First-principles data

Y3RhCu2 in P-3m1, #164 by r²SCAN => nearest neighbours (Y–Cu) 2.97 Å, nearest neighbours (Y–Rh) 2.97 Å
AcRuOsSi2 in I-4m2, #119 by r²SCAN => nearest neighbours (Os–Si) 2.38 Å, nearest neighbours (Ru–Si) 2.38 Å, nearest neighbours (Ac–Ru) 3.37 Å
MnAu8In2 in C2/m, #12 by r²SCAN => nearest neighbours (Mn–Au) 2.78 Å, nearest neighbours (Au–In) 2.86 Å, nearest neighbours (Au–Au) 2.87 Å
Cu7Ti10S20 in Cm, #8 by r²SCAN => nearest neighbours (Cu–S) 2.18 Å, nearest neighbours (Ti–S) 2.38 Å
Ba2NiZn6 in P-3m1, #164 by r²SCAN => nearest neighbours (Ni–Zn) 2.41 Å, nearest neighbours (Ba–Zn) 3.40 Å
CaMn2AsO4 in C2, #5 by r²SCAN+U => nearest neighbours (As–O) 1.81 Å, nearest neighbours (Mn–O) 2.03 Å, nearest neighbours (Ca–O) 2.29 Å
SrPd12B6 in R-3m, #166 by r²SCAN => nearest neighbours (Pd–B) 2.20 Å, nearest neighbours (Sr–Pd) 3.39 Å
Na2SrNpCl8 in P2/m, #10 by r²SCAN+rVV10 => nearest neighbours (Np–Cl) 2.60 Å, nearest neighbours (Na–Cl) 2.68 Å, nearest neighbours (Sr–Cl) 2.76 Å
YMg4Pd15 in P4/mmm by r²SCAN => nearest neighbours (Mg–Pd) 2.76 Å, nearest neighbours (Pd–Pd) 2.76 Å, nearest neighbours (Y–Pd) 2.83 Å
V5Pt in C2/m, #12 by r²SCAN => nearest neighbours (V–V) 2.52 Å, nearest neighbours (V–Pt) 2.63 Å
CsNpBr6 in P-31c, #163 by r²SCAN+U => nearest neighbours (Np–Br) 2.69 Å, nearest neighbours (Cs–Br) 3.76 Å
C12H8Ag2FeN8 in C2/c, #15 by r²SCAN+rVV10 => nearest neighbours (C–H) 1.08 Å, nearest neighbours (C–N) 1.16 Å, nearest neighbours (Fe–N) 1.89 Å, nearest neighbours (Ag–C) 2.05 Å
Li2SrSiTe4 in I-42m, #121 by r²SCAN+rVV10 => nearest neighbours (Si–Te) 2.51 Å, nearest neighbours (Li–Te) 2.79 Å, nearest neighbours (Sr–Te) 3.50 Å
Li2Hg2In in P4/mbm, #127 by r²SCAN => nearest neighbours (Li–Hg) 2.77 Å, nearest neighbours (Hg–In) 3.03 Å
Ni2PdP in Cmcm, #63 by r²SCAN => nearest neighbours (Ni–P) 2.22 Å, nearest neighbours (Pd–P) 2.39 Å
GdPt3 in Pm-3m by r²SCAN => nearest neighbours (Gd–Pt) 2.91 Å
BaSc(AsO4)2 in C2/m, #12 by r²SCAN => nearest neighbours (As–O) 1.67 Å, nearest neighbours (Sc–O) 2.08 Å, nearest neighbours (Ba–O) 2.79 Å
CsNaZnCl4 in P21/m, #11 by r²SCAN+rVV10 => nearest neighbours (Zn–Cl) 2.23 Å, nearest neighbours (Na–Cl) 2.70 Å, nearest neighbours (Cs–Cl) 3.30 Å
Nb6PtIn in Pm-3, #200 by r²SCAN => nearest neighbours (Nb–Nb) 2.53 Å, nearest neighbours (Nb–Pt) 2.91 Å, nearest neighbours (Nb–In) 2.95 Å
ordered Sr0.5Ca0.5Ge in Pmc21, #26 by r²SCAN => nearest neighbours (Ge–Ge) 2.59 Å, nearest neighbours (Ca–Ge) 3.17 Å, nearest neighbours (Sr–Ge) 3.18 Å
LiRhPdSi in F-43m by r²SCAN => nearest neighbours (Li–Pd) 2.52 Å, nearest neighbours (Li–Rh) 2.52 Å, nearest neighbours (Rh–Si) 2.52 Å
PbFe3(CO3)4 in C2, #5 by r²SCAN+U => nearest neighbours (C–O) 1.28 Å, nearest neighbours (Fe–O) 2.04 Å, nearest neighbours (Pb–O) 2.50 Å
RbCuUS3 in Cmcm by r²SCAN => nearest neighbours (Cu–S) 2.29 Å, nearest neighbours (U–S) 2.71 Å, nearest neighbours (Rb–S) 3.37 Å
(NH4)2Zn(H2P2O7)2·2H2O in P-1, #2 by r²SCAN+rVV10 => nearest neighbours (H–O) 0.98 Å, nearest neighbours (N–H) 1.03 Å, nearest neighbours (P–O) 1.50 Å, nearest neighbours (Zn–O) 2.06 Å